| Formula | Symmetry | Theory | Result | measured |
|---|---|---|---|---|
| LuOs2Al10 | Cmcm | r²SCAN | 5d orbital population per Lu atom (occupied states) 2.3; mean energy of the filled lutetium 5d states measured from the Fermi level -2.72 eV; 4f orbital population per Lu atom (occupied states) 14; mean energy of the filled lutetium 4f states measured from the Fermi level -5.15 eV; 5d orbital population per Os atom (occupied states) 7.4; mean energy of the filled osmium 5d states measured from the Fermi level -2.99 eV | - |
| Ag1 Pd2 S3 | P-3m1 | r2SCAN shifted to the HSE06 gap | static refractive index n(0) 4.77; high-frequency relative permittivity 22.8; refractive index at a wavelength of 589 nm 3.92; Δn (long-wavelength limit) 1.422; birefringence value (Δn) at λ = 589 nm 1.284; direct-transition absorption onset at α = 1 × 10⁴ cm⁻¹ 0.81 eV | - |
| nitronium nitrate (N2O5) | - | r2SCAN+rVV10 | formation energy per atom -0.18 eV per atom | formation enthalpy = -0.0637 eV/atom (hexagonal, 298 K) |
| Y6Au2Se3S | C2/m | r²SCAN | 3p orbital population per S atom (occupied states) 4.7; mean energy of the filled sulfur 3p states measured from the Fermi level -5.20 eV | - |
| ThRu4B4 | I41/acd | r²SCAN | average Th Bader charge 1.93 e; average Ru Bader charge -0.21 e; average B Bader charge -0.28 e | - |
| C8H12ClNO6 | P-1 | r2SCAN+rVV10 | Cl NQCC (absolute value) 1.63 MHz; highest nuclear quadrupole resonance frequency of chlorine 0.865 MHz | - |
| Co1 Si2 Y3 | Pnma | r²SCAN | Co local moment -1.06 Bohr magnetons | - |
| I6 In1 K2 Sc1 | R3 | r2SCAN+rVV10 | Vzz(Sc) 0.09 ×10²¹ V/m²; EFG asymmetry parameter η at the Sc site 0.00; Sc NQCC (absolute value) 0.478 MHz; highest nuclear quadrupole resonance frequency of scandium 0.102 MHz; Vzz(In) 0.96 ×10²¹ V/m²; EFG asymmetry parameter η at the In site 0.00 | - |